r²SCAN+rVV10 run on bare Rh(111) surface, surface Rh atom (bonded to 9 Rh, and to C of the adsorbate; level with the adsorbate-free surface's top heavy atom; one of 3 alike) beside reacted GaMe3 (split into CH3Ga (on Rh) and 2 × CH3 (on Rh)), surface coverage 1.01 nm⁻² (remark: other products may be lower) finished: shortest Rh-Rh bond distance = 2.65 Å, maximum Rh–Rh bond length = 2.71 Å, surface–adsorbate Rh–C bond length = 2.27 Å